DFT results

## Pt4Cu7Au (P-3m1)
DFT (r2SCAN) results
mean interband ε″ (800–2500 nm): 44

## LaCoIn2Te (P4/mmm)
r²SCAN+rVV10 results
mean interband ε″ (800–2500 nm): 7.9

## NbMnB (P-62m)
DFT (r2SCAN) results
mean interband ε″ (800–2500 nm): 24

## Ba3IrZn (P21/m)
r²SCAN+rVV10 results
mean interband ε″ (800–2500 nm): 24

## MgAg8 (I4/mmm)
DFT (r2SCAN) results
mean interband ε″ (800–2500 nm): 8.8

## Sc6SnGe2Se3 (C2/m)
DFT (r2SCAN) results
mean interband ε″ (800–2500 nm): 17

## HfCo2RuB (P4/mmm)
DFT (r2SCAN) results
mean interband ε″ (800–2500 nm): 20

## TaRh6Ga5 (Cmmm)
DFT (r2SCAN) results
mean interband ε″ (800–2500 nm): 22

## Zr2WMn3 (R-3m)
DFT (r2SCAN) results
mean interband ε″ (800–2500 nm): 35

## GdAuAl4Ge2 (R-3m)
DFT (r2SCAN) results
mean interband ε″ (800–2500 nm): 14

## Ca6Zn2N (Fm-3m)
DFT (r2SCAN) results
mean interband ε″ (800–2500 nm): 13

## Zr4NbC5 (I4/mmm)
DFT (r2SCAN) results
mean interband ε″ (800–2500 nm): 12